First-principles data

When C44H24N4 (space group P-1, no. 2) is calculated with r2SCAN+rVV10, the mh at 10° to [100] is 5.3 m_0 and the mh* at 12° from [101] is 16 m_0. We ran r2SCAN+U+rVV10 on Mn(NH3)2Br2 (space group C2/m, no. 12) and found that its m*h,∥c is 1.7 m_0, its hole effective mass along [010] is 12 m_0 and its effective mass of holes in the a direction is 12 m_0. When NdVO4 (space group I41/amd, no. 141) is calculated with DFT (r2SCAN), the basal-plane hole effective mass is 3.5 m_0 and the m*h,∥c is 7.2 m_0. We ran DFT (r2SCAN) on CeAc2N3 (space group Cmc21, no. 36) and found that its m*h,∥c is 5.4 m_0, its effective mass of holes in the a direction is 6.8 m_0 and its hole effective mass along [010] is 8.3 m_0. When CsGeSbBr6 (space group P312, no. 149) is calculated with r2SCAN+rVV10, the basal-plane hole effective mass is 17 m_0 and the m*h,∥c is 22 m_0. We ran DFT (r2SCAN) on CuGaGeS4 (space group I-4, no. 82) and found that its basal-plane hole effective mass is 1.2 m_0 and its m*h,∥c is 1.4 m_0. When Na3LiNiTeO6 (space group C2) is calculated with r2SCAN+U, the hole effective mass along [010] is 13 m_0, the effective mass of holes at 3° to the ab-plane normal is 20 m_0 and the mh at 3° to [100] is 40 m_0. We ran r2SCAN+rVV10 on ZrGeF6 (space group P2/c, no. 13) and found that its hole effective mass at 9° from the a* axis is 1.7 m_0, its effective mass of holes at 9° to the c-axis is 3.9 m_0 and its hole effective mass along [010] is 4.0 m_0. When Pr4CuO7 (space group C2/m, no. 12) is calculated with DFT (r2SCAN), the hole effective mass along [010] is 0.28 m_0 and the mh at 5° to [100] is 7.4 m_0. When BaSrCa2S4 (space group Imma) is calculated with r2SCAN+rVV10, the hole effective mass along [010] is 0.76 m_0, the effective mass of holes in the a direction is 0.88 m_0 and the m*h,∥c is 1.2 m_0. When InSbF4 (space group P21/c, no. 14) is calculated with r2SCAN+rVV10, the hole effective mass along [010] is 2.1 m_0, the effective mass of holes at 10° to the ab-plane normal is 4.7 m_0 and the mh at 10° to [100] is 11 m_0. We ran r2SCAN+U on Ca2Mn2O7 (space group P-1, no. 2) and found that its mh* (⊥ ac plane) is 8.3 m_0. When BaNi(SeO3)2 (space group Pnma, no. 62) is calculated with r2SCAN+U, the m*h,∥c is 2.5 m_0, the effective mass of holes in the a direction is 3.3 m_0 and the hole effective mass along [010] is 8.2 m_0. When RbLiB2Br8 (space group R-3, no. 148) is calculated with r2SCAN+rVV10, the basal-plane hole effective mass is 5.4 m_0 and the m*h,∥c is 3.6 m_0. When Ra2AsBr (space group R-3m, no. 166) is calculated with r2SCAN+rVV10, the basal-plane hole effective mass is 4.2 m_0 and the m*h,∥c is 14 m_0. When AgBiS2 (space group I41/amd, no. 141) is calculated with DFT (r2SCAN), the basal-plane hole effective mass is 0.32 m_0 and the m*h,∥c is 3.6 m_0. When TlCO3 (space group R-3, no. 148) is calculated with DFT (r2SCAN), the basal-plane hole effective mass is 3.0 m_0 and the m*h,∥c is 3.2 m_0. When Ca4PI5 (space group C2/m, no. 12) is calculated with r2SCAN+rVV10, the hole effective mass along [010] is 0.45 m_0, the effective mass of holes at 3° to the c-axis is 5.0 m_0 and the hole effective mass at 3° from the a* axis is 19 m_0. We ran DFT (r2SCAN) on MgSnP2O7 (space group P-1, no. 2) and found that its mh* at 5° from [1−11] is 1.7 m_0, its mh* (18° from b) is 2.6 m_0 and its mh* at 6° from [10−1] is 3.1 m_0. When CaBrCl (space group P21/m, no. 11) is calculated with r2SCAN+rVV10, the mh at 6° to [100] is 0.64 m_0, the hole effective mass along [010] is 2.1 m_0 and the effective mass of holes at 6° to the ab-plane normal is 6.7 m_0. When YSeF (space group Cmcm, no. 63) is calculated with DFT (r2SCAN), the m*h,∥c is 0.41 m_0, the effective mass of holes in the a direction is 0.76 m_0 and the hole effective mass along [010] is 9.6 m_0. We ran r2SCAN+rVV10 on CsCaErCl6 (space group P312) and found that its basal-plane hole effective mass is 7.4 m_0 and its m*h,∥c is 10 m_0. When PbSnWO6 (space group P-31c) is calculated with DFT (r2SCAN), the basal-plane hole effective mass is 0.83 m_0 and the m*h,∥c is 0.54 m_0. We ran DFT (r2SCAN) on CuIn5S8 (space group P-42m, no. 111) and found that its basal-plane hole effective mass is 1.8 m_0.